Simulation summary

According to r2SCAN+rVV10, an isolated slab with 3 metal-atom layers built from bulk ferroelectric Pca21 Hf0.5Zr0.5O2 in the (001) orientation (polar along c, Hf and Zr ordered in alternate layers, positive face with 2 adsorbed H2O minus 1 H⁺, negative face with 2 adsorbed H2O plus 1 H⁺, all per 26 Å²) (remark: not checked against measurements; the bare film is only metastable) has a ΔE per cell for H2O uptake by the bare film (ΔE < 0 is favorable) of -9.019 eV.
According to r2SCAN on r2SCAN+rVV10 geometries, a free-standing (001) film of 6 cation layers cut from antipolar orthorhombic (Pbca) ZrO2 (indexed on a 10.1 × 5.3 × 5.1 Å cell, with 2 × (O replaced by 2 F) on each face per 53 Å² cell) (remark: not checked against measurements; the bare film is only metastable) has an E_sub per substitution of 2 F for one O on the pristine slab, using HF and producing H2O (negative when energetically favoured) of -3.072 eV.
According to r2SCAN on r2SCAN+rVV10 geometries, a free-standing (101) film of 5 cation layers cut from tetragonal (P42/nmc) HfO2 (indexed on a 3.6 × 3.6 × 5.2 Å cell, with 1 NH3 taken up on each face per 45 Å² cell) (remark: not checked against measurements; the bare film is only metastable; it may have no barrier to the lower form; only metastable) has an average adsorption energy E_ads per NH3 molecule, referenced to the clean slab (negative if favourable) of -1.307 eV.